DFT results

OFR2 gives ScTiPd₆ intermetallic [P4/mmm] ((001)-plane biaxial strain: +1%) a volume of 15.1 Å³/atom. rev-vdW-DF2 gives AsS₂ [P3̄m1] a volume of 20.2 Å³/atom. PBEsol predicts that ZrPd₂O₆ (zirconium palladium oxide) [P3̄1m] has a volume of 11.2 Å³/atom. MACE-MPA-0 (machine-learned potential) predicts that SrMnIrAs₂ (strontium manganese iridium arsenide) [F222] has a volume of 20.4 Å³/atom.